Simulation summary

| Crystal | Symmetry | Method | ΔE_f [eV per atom] |
|---|---|---|---|
| tetragonal intermetallic PtAu₂Zn | I4̄m2 | r2SCAN | -0.21 |